{"compound": "Au3Cu", "space_group": "Pmmn", "method": "WC", "energy of formation [eV/atom]": -0.01, "lab value": "Au3Cu (phase not stated): formation enthalpy -16.1 kJ/mol (298 K)"}
{"compound": "MgBePb2P4", "space_group": "I-4", "method": "MS0", "computed band gap [eV]": 0.66}
{"compound": "MoPd4", "space_group": "I4/m", "system": "+2% biaxial strain in the (001) plane", "method": "MACE-MPA-0 (machine-learned potential)", "volume [Å³/atom]": 15.5}
{"compound": "MgAl2HfO6", "space_group": "R3", "method": "HSE06+BSE", "binding energy of the lowest direct exciton [eV]": 0.828, "energy of the lowest bright exciton [eV]": 6.251, "refractive index at 589 nm with excitons": 1.945}